First-principles data

r2SCAN meta-GGA run on MoRu2Al6 (space group Fmmm, orthorhombic), under biaxial strain of -0.5% in the (001) plane finished: distance from Mo to its farthest first-shell neighbor = 3.191 Å, lattice strain Δd/d0 of the (001) planes = 0.388 %
vdW-DF-cx run on Ta2RuCo3Ni2 (space group Cmmm, orthorhombic) finished: average DOS within approximately ±0.2 eV of the Fermi level = 0.776 states/eV per atom, degree of spin polarisation around EF = -25.06 %, highest spin magnetic moment among all atomic sites = 0.657 μB